Computed values

Crystal & Symmetry & Functional & Result \\
\hline
orthorhombic Co₃NiCu₄ & No. 42 & PET-OMat-S (machine-learned potential) & shear modulus (Hill average) 55.69 GPa; Young's modulus (Hill average) 150.4 GPa; highest zone-centre vibration of the computed cell 269.6 cm⁻¹; energy of mixing from NiCu and CoCu in the Pmma structure 13.23 meV/atom; Poisson's ratio (Hill average) 0.351; longitudinal speed of sound in a polycrystal 5.203 km/s \\
tetragonal Al₄NPAs₂ & No. 121 & GFN1-xTB (tight binding) & shear modulus (Hill average) 32.90 GPa; Young's modulus (Hill average) 85.85 GPa; elastic constant C11 106.4 GPa; elastic constant C12 60.65 GPa; elastic constant C13 57.05 GPa; elastic constant C33 97.90 GPa \\